Calculated properties

bare Ru(0001) compared with AlN(0001) (0.75 ML NH2 and 0.25 ML NH3 on the top-layer Al sites), initial uptake of dicarbonyl(cyclopentadienyl)(ethyl)ruthenium with no inhibitor, under 10 Pa of precursor; transition-state theory on optB88-vdW//r2SCAN+rVV10 (no better than guessing on published processes) (remark: r2SCAN+rVV10 missed its lab check on sticking probabilities; first steps on ideal surfaces, not a film's selectivity; this approach missed its lab check on selectivity; uptake on AlN may be too low; uptake on Ru(0001) may be too high); orders of magnitude by which uptake on Ru(0001) is faster than on AlN at 150 °C 20.7; orders of magnitude by which uptake on Ru(0001) is faster than on AlN at 250 °C 17.5; orders of magnitude by which uptake on Ru(0001) is faster than on AlN at 350 °C 15.3